Computed values

Formula & Symmetry & Method & Second-order elastic constant C$_{11}$ [GPa] & Second-order elastic constant C$_{12}$ [GPa] & Second-order elastic constant C$_{13}$ [GPa] & Second-order elastic constant C$_{33}$ [GPa] & Second-order elastic constant C$_{44}$ [GPa] & Second-order elastic constant C$_{66}$ [GPa] \\
\hline
intermetallic HfRh$_4$Zn$_2$In & P4/mmm, no. 123 & r²SCAN & 304 & 116 & 153 & 267 & 96.4 & 69.3 \\